Simulation summary

Q: What does PBEsol ΔSCF on r²SCAN+rVV10 geometries give for a C atom (in C3H6O; bonded to O and 2 C, and to C of the surface) of reacted acetone (turned into C4H9O (with CH3 from the slab, on Si)) on α-cristobalite SiO2(101) with 2.4 OSiMe3 and 2.4 OH per nm² (coverage 0.61 per nm²) (remark: not checked against measurements; one of several forms of this termination; other products may be lower)?
A: The core-level C 1s binding-energy shift (relative to C bonded to O and 2 C in gaseous acetone) is -2.47 eV.

Task: estimate the a mean-field microkinetic model on r²SCAN+rVV10//rev-vdW-DF2 (worse than guessing on published processes) result for thermal ALD of molybdenum films on Mo(110) from MoO2Cl2, with Al(CH3)3 as the second reactant (doses: 10 Pa for 2 s then 100 Pa for 10 s, with 5 s purges) (remark: this model missed its lab check; saturation is unsure, as dense layers rebuild the surface; no growth of Mo, with solid Al2O3 favoured; that may be false, as this functional puts deposition too far uphill).
Answer: net per-cycle Mo growth at 200 °C 0.00 atoms/nm²

Q: What does B2GP-PLYP-D3(BJ)//ωB97X-D3(BJ) give for the process SO2F2(g) + e⁻ → SO2F(g) + F⁺(g) + 2e⁻ (remark: not checked against measurements)?
A: The minimum energy thermochemically required for the reaction at 0 K is 21.75 eV.

Q: What does PBEsol ΔSCF on r²SCAN+rVV10 geometries give for a C atom (bonded to 3 H and Al; C-Al 1.97 Å) of intact adsorbed AlMe2Cl on amorphous InGaZnO4 with 6.9 OH groups/nm² (surface concentration Γ = 0.86 nm⁻²) (remark: not checked against measurements; one small patch, and a learned potential made the glass; the surface is metastable, as it has a lower form; a bond of the surface opens)?
A: The chemical shift of the carbon 1s binding energy relative to carbon bound to 3 H and Al in vapour-phase dimethylaluminium chloride is -1.65 eV.